Simulation summary

CrFeRh6 (P4/mmm, tetragonal) by r2SCAN+SOC => magnetic anisotropy constant -0.44 MJ/m³, magnetic anisotropy energy -0.15 meV per magnetic atom
elemental silicon, tin-gallium pair (Sn_{Si}–Ga_{Si}) by hybrid DFT (HSE06) => binding energy (positive if they attract) (Fermi level at the valence band's top) 0.17 eV
RuVSe4 (P1, triclinic) by r2SCAN+rVV10 => mean Bader basin volume (Ru) 14.3 Å³, mean Bader basin volume (V) 9.2 Å³, mean Bader basin volume (Se) 24.3 Å³
Mg2Ir5SiB2 (P4/mbm, tetragonal) by HSE06+SOC => undoped Seebeck coefficient (a, 900 K) 5 μV/K
TiPd4Au2 (C2/m, monoclinic) by DFT (r2SCAN) => quadrupole coupling size (Au) 86.7 MHz, highest NQR line (Au) 44.1 MHz
Cu2HgSiTe3Se (Cm, monoclinic) by GW (G0W0@HSE06) => computed least direct gap 1.00 eV, computed band gap with spin-orbit coupling 0.86 eV, computed least direct gap with spin-orbit coupling 0.91 eV
Ni4PtSn (P6/mmm, hexagonal) by r2SCAN+SOC => orbital moments (spins along c, Ni) 0.030 μB, orbital moments (spins along c, Pt) 0.045 μB, orbital moments (spins along a, Ni) 0.028 μB, orbital moments (spins along a, Pt) 0.031 μB
β-FeSe (P4/nmm) by HSE06+D3 (remark: D3 may have made this false; it relaxed far from the starting structure) => computed band gap 1.85 eV
K3Ho3US8 (R-3m, rhombohedral) by r2SCAN+rVV10 (remark: 4f levels left out) => computed band gap with spin-orbit coupling 0.82 eV
SrPdVO5 (P-1, triclinic) by r2SCAN shifted to the HSE06 gap => direct absorption at 589 nm 26 per μm
NaAuC2 (P4/mmm, tetragonal) by DFT (r2SCAN) => quadrupole coupling size (Au) 1260 MHz, highest NQR line (Au) 630 MHz, field gradient Vzz (C) -4.47 ×10²¹ V/m²
CrB-type zirconium cobalt by r2SCAN+SOC => magnetic anisotropy constant 0.042 MJ/m³, magnetic anisotropy energy 0.0086 meV per magnetic atom
In0.5625Al0.125Ga0.3125As0.75Sb0.25/InAs on InAs(110) by HSE06+SOC => electron barrier from the first layer into the second -0.239 eV, computed first layer's gap 0.335 eV
Ti2IrSe6 (C2/m, monoclinic), 193Ir Mössbauer parameters by r2SCAN+rVV10 => quadrupole splitting (Ir) 1.92 mm/s, field gradient Vzz (Ir) 12.4 ×10²¹ V/m², field gradient's asymmetry (Ir) 0.11
Lu2WO6 (P212121), Lu on W's site, in the growth that favours it most by r2SCAN with HSE06 band edges (remark: further charges may be stable) => formation energy with Fermi level at valence band top (charge -3) 11.26 eV
CaMg3GeN4 (Cm, monoclinic), calcium-on-magnesium antisite defect (Ca_{Mg}), lattice site 2a (0.79 0 0.15), host decomposition products as atomic reservoirs by r2SCAN with HSE06 band edges => formation energy with Fermi level at valence band top (charge 0) 0.67 eV
La2CoAgGa (P2_1/m, monoclinic) by r2SCAN+SOC => orbital moments (spins along [1 0 0.19], Co) 0.075 μB, orbital moments (spins along [104], Co) 0.065 μB
CrPd6Au2 (P42/mnm) by DFT (r2SCAN) => field gradient Vzz (Au) -5.24 ×10²¹ V/m², field gradient's asymmetry (Au) 0.26
Sr4ZnSn (P-1, triclinic), 119Sn Mössbauer parameters by DFT (r2SCAN) => quadrupole splitting (Sn) -0.85 mm/s, field gradient Vzz (Sn) 9.66 ×10²¹ V/m², field gradient's asymmetry (Sn) 0.59
Rb2CdNp3S8 (Cm, monoclinic), 237Np Mössbauer parameters by r2SCAN+rVV10 => mean isomer shift against NpAl2 -4 mm/s
Ca2YAg (P4mm) by DFT (r2SCAN) => elastic constant (C33) 35.8 GPa
defect chalcopyrite HgAl2Se4 (I-4) by DFT (r2SCAN) => field gradient Vzz (Hg) 6.11 ×10²¹ V/m², field gradient's asymmetry (Hg) 0.00, quadrupole coupling size (Hg) 57.2 MHz, highest NQR line (Hg) 28.6 MHz
BaSrCu (Pm) by r2SCAN+rVV10 => states at the Fermi level per eV per atom of its element (Ba 5d) 0.76, states at the Fermi level per eV per atom of its element (Sr 4d) 0.51, states at the Fermi level per eV per atom of its element (Cu 3d) 0.039
Ba4BiSbO (I4mm, tetragonal) by r2SCAN+SOC (remark: The undoped crystal's own electrons and holes change the coefficient by 10 μV/K or more up to 10¹⁹ per cm³ at 900 K, and the second set's often at heavier doping and lower temperature too. Those values hang on the gap, and on giving electrons and holes the same relaxation time. r2SCAN usually makes a gap too narrow. HSE06 gives these bands a gap of 0.70 eV) => undoped Seebeck coefficient (300 K) -6 μV/K
2H-copper scandium oxide (P6_3/mmc, hexagonal) by GW (G0W0@r2SCAN) => computed band gap 3.85 eV [experimental value: CuScO2 (phase not stated): band gap 3.5 eV]
Co21B6Sb2 (Fm-3m, cubic) by DFT (r2SCAN) => lowest plasmon 21.46 eV, plasmonic quality −ε1/ε2 at 633 nm 0.05
FeNi4Pt3 (Immm, orthorhombic) by r2SCAN+SOC => magnetic anisotropy constant 0.12 MJ/m³, magnetic anisotropy energy 0.016 meV per magnetic atom
Cu2HgSiSe2S2 (Fmm2, orthorhombic) by DFT (r2SCAN) => rms displacement along one axis at 298 K (Cu) 0.134 Å, rms displacement along one axis at 298 K (Hg) 0.151 Å, rms displacement along one axis at 298 K (Si) 0.089 Å, rms displacement along one axis at 298 K (Se) 0.101 Å, rms displacement along one axis at 298 K (S) 0.101 Å
uranyl dichloride (Pnma, orthorhombic), 300 K by DFT (r2SCAN) => four phonon percent of heat carrying phonons scattering 13, tunnelling percent of conductivity 8
Y5Sn2Ge2 (Cmce, orthorhombic) by DFT (r2SCAN) => elastic constant (C66) 11.5 GPa
YCu2ScO2Se2 (P4mm, tetragonal) by HSE06+SOC => undoped Seebeck coefficient with scattering by density of states (900 K) -332 μV/K
Pd3Au (I4/mmm, tetragonal) by DFT (r2SCAN) => spin wave stiffness 471 meV Å², exchange stiffness 2.4 pJ/m